Calculated properties

* ReTaBaNaO6 [No. 129], (112) surface: r²SCAN work function 2.99 eV
* SnSr3N [No. 221]: r2SCAN+rVV10 (remark: the magnetic order is undecided) largest atomic moment 0.21 μB, magnetisation 0.03 T, size of the spin polarisation at Fermi level 36 %, lead of parallel spins over the best other order 3.7 meV per magnetic atom
* Zr3InN5 [No. 12]: r²SCAN volume 13.5 Å³/atom
* OsInO4 [No. 30]: r²SCAN bulk modulus 209 GPa